Computed values

Crystal & Symmetry & Case & Functional & Result \\
\hline
VFe$_2$S$_4$ & Pm & - & PET-OMat-S (machine-learned potential) & K$_0$ 50 GPa \\
Sc$_5$Pd$_4$Si$_6$ & C2/m & - & hybrid DFT (HSE06) & density of electronic states g(E) within roughly 0.4 eV on either side of the Fermi level 0.214 states/eV per atom \\
CrRu$_3$ & Imm2 & - & TASK & density of electronic states g(E) within roughly 0.2 eV on either side of the Fermi level 0.949 states/eV per atom; ⟨v$_F$⟩ 4.344 10⁵ m/s \\
BaPt$_4$In & F-43m & point defect He$_\text{i}^{0}$, 24-atom supercell & TASK & density of electronic states g(E) within roughly 0.4 eV on either side of the Fermi level 0.309 states/eV per atom \\